Task: estimate the r²SCAN result for CaAg4W3O12 (space group P2/c).
Answer: magnetization M 0.0 Bohr magnetons per atom